Simulation summary

DFT-r2SCAN predicts that TaRh₂Ir₈ in C2/m has a field gradient's asymmetry (Ta) of 0.05 and a field gradient's asymmetry (Rh) of 0.46. r2SCAN+rVV10 predicts that Hg(AsF₆)Br in P1 has a field gradient Vzz (Hg) of -30.9 ×10²¹ V/m², a field gradient's asymmetry (Hg) of 0.28, a quadrupole coupling size (Hg) of 289 MHz and a highest NQR line (Hg) of 146 MHz. DFT-HSE06 predicts that the Ba–C complex (BaHf–CO) in monoclinic HfO₂ (remark: the host may rearrange around Ba_Hf–C_O(+6); Ba_Hf–C_O(+6) may not be converged) has a metastable transition level above valence band (+6/+5) of 0.61 eV and a metastable transition level below conduction band (+6/+5) of 5.12 eV. DFT-r2SCAN predicts that Ba₃Nb₂MoO₉ in P3̄m1 has a Curie temperature of 303 K. r2SCAN+rVV10 gives YTa6Cl18 in R-3 a cohesive energy with spin-orbit coupling of 4.76 eV/atom. DFT-r2SCAN predicts that Mg₁₃In₃ in Amm2 has an electrons outside the atoms per formula unit of 0.89. r2SCAN+U+rVV10 gives HgCrSbCl6 in P312 a field gradient Vzz (Hg) of -2.10 ×10²¹ V/m², a field gradient's asymmetry (Hg) of 0.00, a quadrupole coupling size (Hg) of 19.6 MHz, a highest NQR line (Hg) of 9.82 MHz and a field gradient's asymmetry (Cr) of 0.91. DD-RSH-CAM predicts that a Gd dopant on an Ag site (GdAg) in K₃Ag₃As₂ in R3̄m (remark: 4f levels left out) has a transition level above valence band (+2/+1) of 0.47 eV, a transition level below conduction band (+2/+1) of 1.58 eV, a transition level above valence band (+1/0) of 1.26 eV and a transition level below conduction band (+1/0) of 0.78 eV. DFT-r2SCAN predicts that La₂Pt₃AlSi₄ in P4̄m2 has an elastic constant (C44) of 49.1 GPa. r2SCAN with spin–orbit coupling predicts that Ni₄Au in I4/m has a magnetic anisotropy constant of 1.14 MJ/m³, a magnetic anisotropy energy of 0.11 meV per magnetic atom, a magnetic anisotropy field of 5.1 T, a magnetic hardness parameter of 2.13 and a bound on the energy product of 63 kJ/m³. DFT-r2SCAN predicts that Ac₆SbO₁₂ in R3̄ has a spin wave stiffness of 764 meV Å² and an exchange stiffness of 0.89 pJ/m. HSE06 with spin–orbit coupling predicts that holes in SiC in P6₃mc has a Seebeck coefficient at 300 K (doping 1e+18 per cm³) of 600 μV/K, a Seebeck coefficient at 300 K (doping 1e+19 per cm³) of 402 μV/K, a Seebeck coefficient at 300 K (doping 1e+20 per cm³) of 210 μV/K and a Seebeck coefficient at 300 K (doping 1e+21 per cm³) of 65 μV/K. DFT-r2SCAN predicts that BaRhZn in P4/nmm has a calculated band gap of 0.00 eV. r2SCAN with HSE06's shift gives glassy Sb₀.₅₈Te₀.₃Ga₀.₀₆S₀.₀₆ (remark: a learned potential made the glass; this method failed a lab check: Tauc gap, between like materials) a calculated Tauc gap of 0.320 eV. DFT-r2SCAN predicts that the Mössbauer hyperfine parameters of 193Ir in MoCrIr₂ in P4/mmm has a quadrupole splitting (Ir) of 1.21 mm/s, a field gradient Vzz (Ir) of 7.87 ×10²¹ V/m² and a field gradient's asymmetry (Ir) of 0.00. r2SCAN+rVV10 gives the Mössbauer hyperfine parameters of 119Sn in Na₃Ce₃SnS₈ in R3̄m a quadrupole splitting (Sn) of 0.09 mm/s, a field gradient Vzz (Sn) of -1.10 ×10²¹ V/m² and a field gradient's asymmetry (Sn) of 0.00. DFT-r2SCAN gives Y₄GeAs₂ in I4̄2d a Curie temperature of 304 K, a mean field temperature of 402 K and a Curie Weiss temperature of 402 K. DFT-r2SCAN gives GdMoO₄Cl in C2/m a rms displacement along one axis at 0 K (Gd) of 0.033 Å, a rms displacement along one axis at 0 K (Mo) of 0.035 Å, a rms displacement along one axis at 0 K (O) of 0.066 Å and a rms displacement along one axis at 0 K (Cl) of 0.063 Å. HSE06 with spin–orbit coupling gives holes in K₂Mg₅Sn₃ in I4/mmm a Seebeck coefficient at 600 K (doping 1e+20 per cm³) of -7 μV/K. r2SCAN with spin–orbit coupling predicts that BiRuO4 in C2/c has an orbital moments (spins along [1 0 0.87], Ru) of -0.013 μB and an orbital moments (spins along [−0.07 0 1], Ru) of -0.017 μB. DFT-r2SCAN gives the Mössbauer hyperfine parameters of 197Au in PrAuSn in P6₃/mmc a quadrupole splitting (Au) of 3.41 mm/s, a field gradient Vzz (Au) of 32.2 ×10²¹ V/m² and a field gradient's asymmetry (Au) of 0.00. HSE06 with spin–orbit coupling predicts that holes in Ba₂BiScO₆ in Fm3̄m has a Seebeck coefficient at 300 K (doping 1e+18 per cm³) of 736 μV/K, a Seebeck coefficient at 300 K (doping 1e+19 per cm³) of 538 μV/K, a Seebeck coefficient at 300 K (doping 1e+20 per cm³) of 341 μV/K and a Seebeck coefficient at 300 K (doping 1e+21 per cm³) of 154 μV/K. DFT-r2SCAN gives Na₄UPu₃S₈ in R3̄m a mean Bader basin volume (Na) of 9.6 Å³, a mean Bader basin volume (U) of 20.9 Å³, a mean Bader basin volume (Pu) of 20.7 Å³ and a mean Bader basin volume (S) of 32.7 Å³. DFT-r2SCAN gives the Mössbauer hyperfine parameters of 197Au in NiAu₂ScO₆ in C2/c a quadrupole splitting (Au) of -1.26 mm/s, a field gradient Vzz (Au) of -11.2 ×10²¹ V/m² and a field gradient's asymmetry (Au) of 0.63.